## hollandite-type Ir4KO8 [#12]
DFT (r2SCAN) results
density: 9.56 g/cm³
energy above competing phases: 40 meV/atom
cohesive energy: 4.99 eV/atom
states at Fermi level: 0.28 per eV per atom

## VNi8 [I4/mmm]
r²SCAN+rVV10 results
density: 9.12 g/cm³
energy above competing phases: 8 meV/atom
cohesive energy: 5.01 eV/atom
states at Fermi level: 0.98 per eV per atom

## PbNi(SeO3)2 [Cmc21]
r²SCAN+U results
density: 5.94 g/cm³
energy above competing phases: -12 meV/atom
expt.: PbNi(SeO3)2 (β, orthorhombic): density 5.996 g/cm³ (single crystal, calculated from X-ray cell)

## YMnCo4 [F-43m]
DFT (r2SCAN) results
density: 7.53 g/cm³
cohesive energy: 4.50 eV/atom
states at Fermi level: 1.11 per eV per atom

## ScZrCoSi [Amm2]
DFT (r2SCAN) results
density: 5.33 g/cm³
energy above competing phases: 105 meV/atom
cohesive energy: 5.36 eV/atom
states at Fermi level: 0.44 per eV per atom

## AgSeTl [#62]
DFT (r2SCAN) results
density: 8.74 g/cm³
energy above competing phases: -9 meV/atom
cohesive energy: 2.81 eV/atom
expt.: density 8.93 g/cm³ (TiNiSi type, X-ray diffraction)

## CaMn2Sb2 [#109]
DFT (r2SCAN) results
density: 4.97 g/cm³
energy above competing phases: 41 meV/atom
cohesive energy: 3.33 eV/atom

## CoCO3 [R-3c]
r²SCAN+U results
density: 4.22 g/cm³
energy above competing phases: -152 meV/atom
expt.: density 4.215 g/cm³ (cobalticalcite, 299 K, X-ray cell volume)

## BaCF2O2 [#12]
DFT (r2SCAN) results
density: 3.27 g/cm³
energy above competing phases: 41 meV/atom
cohesive energy: 5.58 eV/atom

## Ca2Ge [#225]
DFT (r2SCAN) results
density: 2.75 g/cm³
energy above competing phases: -75 meV/atom
cohesive energy: 3.41 eV/atom

## BFS [#38]
rev-vdW-DF2 results
density: 1.96 g/cm³
energy above competing phases: 51 meV/atom

## F4KLu [#123]
DFT (r2SCAN) results
density: 5.44 g/cm³
energy above competing phases: 35 meV/atom
cohesive energy: 5.36 eV/atom
expt.: F4KLu (phase not stated): density 5.2 g/cm³

## PaRu2Tl [Fm-3m]
DFT (r2SCAN) results
density: 14.17 g/cm³
energy above competing phases: 160 meV/atom
cohesive energy: 5.46 eV/atom
states at Fermi level: 0.29 per eV per atom

## ordered Cs0.5K0.5MnN2 [#216]
DFT (r2SCAN) results
density: 4.43 g/cm³
energy above competing phases: 59 meV/atom
cohesive energy: 3.73 eV/atom
states at Fermi level: 0.44 per eV per atom

## F6PbSi [#166]
DFT (r2SCAN) results
density: 6.01 g/cm³
energy above competing phases: -54 meV/atom
cohesive energy: 4.75 eV/atom

## Cs3NiO4 [Imm2]
r²SCAN+rVV10 results
density: 4.75 g/cm³
energy above competing phases: 91 meV/atom
cohesive energy: 3.53 eV/atom

## B2BaO4 [#14]
DFT (r2SCAN) results
density: 4.39 g/cm³
energy above competing phases: -24 meV/atom
cohesive energy: 6.59 eV/atom
expt.: B2BaO4 (β, R3c): density 3.85 g/cm³ (298 K)

## Al6CeCo2 [#123]
DFT (r2SCAN) results
density: 4.77 g/cm³
cohesive energy: 4.32 eV/atom
states at Fermi level: 0.27 per eV per atom

## enargite-type Cu3PSe4
r²SCAN+rVV10 results
density: 5.55 g/cm³
energy above competing phases: -25 meV/atom
cohesive energy: 3.54 eV/atom

## 2H-LiNbS2 [#194]
DFT (PBE) results
density: 4.27 g/cm³
cohesive energy: 5.02 eV/atom

## GeIKO6 [#149]
DFT (r2SCAN) results
density: 4.20 g/cm³
energy above competing phases: 6 meV/atom
cohesive energy: 3.71 eV/atom

## O3Rb2Sn [#36]
DFT (PBE) results
density: 4.66 g/cm³
energy above competing phases: -41 meV/atom
cohesive energy: 3.91 eV/atom

## Ba2Zr3O8 [C2/m]
DFT (r2SCAN) results
density: 5.19 g/cm³
energy above competing phases: 91 meV/atom
cohesive energy: 6.91 eV/atom

## LuPbPd [#216]
DFT (r2SCAN) results
density: 11.26 g/cm³
energy above competing phases: -16 meV/atom
cohesive energy: 4.48 eV/atom
states at Fermi level: 0.84 per eV per atom

## Mn2Be17 [P-6m2]
DFT (r2SCAN) results
density: 2.72 g/cm³
energy above competing phases: 37 meV/atom
cohesive energy: 3.79 eV/atom
states at Fermi level: 0.22 per eV per atom

## CrI2O10Th [#19]
r²SCAN+rVV10 results
density: 5.69 g/cm³
energy above competing phases: -48 meV/atom
cohesive energy: 4.59 eV/atom

## Bi2F4O2Sn [#63]
DFT (PBE) results
density: 7.02 g/cm³
energy above competing phases: 40 meV/atom
cohesive energy: 4.06 eV/atom

## GdMnCl [P63/mmc]
DFT (PBE) results
density: 5.55 g/cm³
energy above competing phases: 0 meV/atom
cohesive energy: 4.06 eV/atom
states at Fermi level: 0.31 per eV per atom

## Br4Nb [#12]
r²SCAN+D4 results
density: 4.63 g/cm³
energy above competing phases: -12 meV/atom
expt.: Br4Nb (orthorhombic): density 4.77 g/cm³ (X-ray density)

## hexagonal BH4Li [#186]
DFT (r2SCAN) results
density: 0.66 g/cm³
energy above competing phases: 35 meV/atom
cohesive energy: 3.19 eV/atom
expt.: BH4Li (Pnma): density 0.666 g/cm³

## O6Pb2TcV [#9]
r²SCAN+U results
density: 8.04 g/cm³
energy above competing phases: 69 meV/atom
states at Fermi level: 0.02 per eV per atom

## Ga2IrLa [#63], no spin
DFT (r2SCAN) results
density: 9.58 g/cm³
cohesive energy: 4.97 eV/atom
states at Fermi level: 0.68 per eV per atom